First-principles data

crystal; symmetry; case; functional; interfacial adhesion work W_adh with TiN(001) (relaxed and evaluated with an ML potential, without DFT relaxation) [J m⁻²]
TiTaC2; No. 166; partner: TiN(001), face: (1 0 4); a learned potential, on a structure that it relaxed and DFT didn't; 3.78